Formula; Symmetry; Case; Functional; Theoretical bandgap energy [eV]
Ca2PtO4; Pbam; (100) face, d_slab = 14.3 Å; DFT-PBEsol; 0.5